First-principles data

* CH3CH2C(O)CHCHCHCH + O → CH3CHC(O)CHCHCHCH + OH reaction with all species adsorbed on Rh(111): rev-vdW-DF2 (remark: this method missed its lab check; the barrier may be too low, as DFT didn't follow the whole path) ΔE‡ from the separately adsorbed reactants 0.88 eV
* MoCl5(a) + AlH3(a) → AlH3Cl(a) + MoCl4(a) on a Mo(110) surface: RPBE//rev-vdW-DF2 (remark: only an estimate, as no saddle converged) ΔE‡ from the separately adsorbed reactants 0.58 eV
* elementary step NiCl2* + SiH3* → NiCl* + SiH3Cl* on Ni/Si-terminated NiSi(111): r2SCAN+rVV10//rev-vdW-DF2 (remark: the same calculation in rev-vdW-DF2 missed its lab check; a lower minimum lies just before the saddle; further bonds break past the saddle; the top lies below the separated reactants or products) ΔE‡ from the separately adsorbed reactants 0.46 eV
* CH3C(C)C(C)CH3 + O → CH3C(C)C(C)CH2 + OH reaction with all species adsorbed on Ru(10-11): r2SCAN+rVV10//rev-vdW-DF2 (remark: the same calculation in rev-vdW-DF2 missed its lab check) ΔE‡ from the separately adsorbed reactants 1.14 eV
* elementary step NH(ads) + O(ads) → OH(ads) + N(ads) on Co(0001): RPBE//rev-vdW-DF2 ΔE‡ from the separately adsorbed reactants 1.46 eV
* reaction RuHCl(CO)3* + H* → RuCl(CO)3* + H2* on Al-terminated RuAl(100): RPBE//rev-vdW-DF2 ΔE‡ from the separately adsorbed reactants 1.41 eV
* the reaction H2O* + I* → HI* + OH* on Cu(111): optB88-vdW//rev-vdW-DF2 (remark: the same calculation in rev-vdW-DF2 missed its lab check) ΔE‡ from the separately adsorbed reactants 1.62 eV
* the reaction RhCl3* + H* → RhCl2* + HCl* on Al/Rh-terminated RhAl(110): r2SCAN+rVV10//rev-vdW-DF2 (remark: the same calculation in rev-vdW-DF2 missed its lab check; only an estimate, as no saddle converged) ΔE‡ from the separately adsorbed reactants 0.95 eV
* the reaction Ir(CH2CHCH2)* + O* → Ir(CH2CHCH)* + OH* on Ir(211): RPBE//rev-vdW-DF2 ΔE‡ from the separately adsorbed reactants 1.60 eV
* reaction Co(Cp)* + H* → Co* + CpH* on Si-terminated CoSi2(111): RPBE//rev-vdW-DF2 (remark: the saddle is only one stage's, and another may be higher; DFT didn't follow the whole path) ΔE‡ from the separately adsorbed reactants 1.97 eV
* C2H2 + O → CHC + OH reaction with all species adsorbed on W(110): r2SCAN+rVV10//rev-vdW-DF2 (remark: the same calculation in rev-vdW-DF2 missed its lab check) ΔE‡ from the separately adsorbed reactants 2.02 eV
* reaction Ni(EtCp)* + H* → Ni* + EtCpH* on Ni-terminated δ-Ni2Si(100) (axes b < a < c), EtCpH: 1-ethylcyclopentadiene: r2SCAN+rVV10//rev-vdW-DF2 (remark: the same calculation in rev-vdW-DF2 missed its lab check; the saddle is only one stage's, and another may be higher; DFT didn't follow the whole path) ΔE‡ from the separately adsorbed reactants 0.85 eV
* reaction of adsorbed NH3 with adsorbed Cl to give adsorbed NH2 and HCl on silicon-terminated IrSi(011) (lattice constants b < a < c): RPBE//rev-vdW-DF2 ΔE‡ from the separately adsorbed reactants 1.35 eV
* the reaction Ti(CH3)* + H* → Ti* + CH4* on Si-terminated TiSi(210) (axes b < c < a): optB88-vdW//rev-vdW-DF2 (remark: the same calculation in rev-vdW-DF2 missed its lab check; the saddle is only one stage's, and another may be higher; DFT didn't follow the whole path) ΔE‡ from the separately adsorbed reactants 0.52 eV
* Ti(NH2)F3 + H → Ti(NH2)F2 + HF reaction with all species adsorbed on N/Ti-terminated TiN(100): RPBE//rev-vdW-DF2 (remark: freeing the products takes more than this barrier; a reactant or product has no intact minimum) ΔE‡ from the separately adsorbed reactants 1.97 eV
* reaction Cu(CH3CH(CH2)CH3)* + H* → Cu* + CH3CH(CH3)CH3* on Al-terminated θ-CuAl2(001): RPBE//rev-vdW-DF2 (remark: a lower minimum lies just before the saddle) ΔE‡ from the separately adsorbed reactants 0.74 eV